DFT results

With r2SCAN meta-GGA, we obtain for a 2D form of CdI2 (cadmium diiodide) (-1% biaxial strain in its plane) an energy relative to the unstrained structure of 1.645 meV/atom and an avg. in-plane σ2D (tension > 0) of -0.402 N/m. With PET-OMat-S+D3(BJ) (machine-learned potential), we obtain for orthorhombic ordered W0.75Mo0.25SeTe in Pmm2 (+3% biaxial strain in the (010) plane, other dimensions held) an energy relative to the unstrained structure of 21.98 meV/atom and a half-trace of the in-plane stress tensor (compression negative) of 4.997 GPa. With MACE-MPA-0+D3(BJ) (machine-learned potential), we obtain for tetragonal ordered SrHf0.5Ti0.5O3 in P4mm (+3% biaxial strain in the (001) plane) an energy relative to the unstrained structure of 24.01 meV/atom and a half-trace of the in-plane stress tensor (compression negative) of 9.322 GPa. Calculations on cubic barium titanium oxide (+3% biaxial strain in the (110) plane) with rigid-ion Morse (force field) yield an energy relative to the unstrained structure of 23.41 meV/atom and a half-trace of the in-plane stress tensor (compression negative) of 9.300 GPa.